According to PET-OMat-S (machine-learned potential), monoclinic MgHg3RhNi in C2/m has a heat of formation of -0.08 eV atom⁻¹.
At the vdW-DF3-opt2 level, trigonal GaAlPN in P3m1 shows a heat of formation of -0.44 eV atom⁻¹.
At the DFT-PBEsol level, monoclinic Sc2Al2GeO8 in C2/m shows a heat of formation of -2.88 eV atom⁻¹.
According to PET-OMat-S (machine-learned potential), BaEu3Zn2 in P4mm has a heat of formation of -0.18 eV atom⁻¹.
According to DFT-PBEsol, orthorhombic Fr4BiAsSb4 in Fmm2 has a heat of formation of -0.29 eV atom⁻¹.
According to DFT-HSE06, orthorhombic SrZnO2 in Cmcm has a heat of formation of -2.15 eV atom⁻¹.
According to DFT-HSE06, InB3As2Sb2 in R3m has a heat of formation of 0.24 eV atom⁻¹.
According to PET-MAD-S 1.6 (machine-learned potential), rhombohedral CGeSi6 in R3m has a heat of formation of 0.19 eV atom⁻¹.
At the DFT-PBEsol level, ScCoC2 in Amm2 shows a heat of formation of -0.41 eV atom⁻¹.
According to PET-OMAD-S (machine-learned potential), NbIr5Al4 in P4/mmm has a heat of formation of -0.85 eV atom⁻¹.
At the DFT-r2SCAN level, monoclinic CdAlGeN3 in P2_1 shows a heat of formation of -0.62 eV atom⁻¹.
According to DFT-HSE06, tetragonal CaMgPtGe2 in I-4m2 has a heat of formation of -0.69 eV atom⁻¹.
At the r²SCAN+rVV10 level, rhombohedral RbCoF6 in R-3m shows a heat of formation of -2.12 eV atom⁻¹.
According to DFT-HSE06, hexagonal LaAg5 in P6/mmm has a heat of formation of -0.16 eV atom⁻¹.
According to PET-OMat-S (machine-learned potential), rhombohedral Ga7P3Bi2Sb2 in R3m has a heat of formation of -0.11 eV atom⁻¹.
According to DFT-HSE06, In4Cu4BiSb3 in P-43m has a heat of formation of 0.01 eV atom⁻¹.
According to r²SCAN+D3(BJ), trigonal Mg2SeCl2 in P-3m1 has a heat of formation of -1.90 eV atom⁻¹.
According to PET-MAD-S 1.6 (machine-learned potential), orthorhombic Ti2MoAl in Ama2 has a heat of formation of -0.27 eV atom⁻¹.
At the revTPSS level, cubic MnCo2Pb in Fm-3m (remark: doubtful: it includes the strain energy of another functional's geometry) shows a heat of formation of 0.18 eV atom⁻¹.
According to DFT (LDA), Ba2MnO2Cl2 in I4/mmm (remark: not the ground state; doubtful: it includes the strain energy of another functional's geometry) has a heat of formation of -2.62 eV atom⁻¹.
At the DFT-PBEsol level, MgVFe4 in F-43m (remark: doubtful) shows a heat of formation of -0.02 eV atom⁻¹.
At the DFT-PBEsol level, V2Ru2Pt3Au in Fmmm shows a heat of formation of -0.25 eV atom⁻¹.
According to DFT-HSE06, SiGe3C6 in Cm has a heat of formation of 0.92 eV atom⁻¹.
According to r²SCAN+rVV10, Sr3Al in P4/mmm has a heat of formation of -0.06 eV atom⁻¹.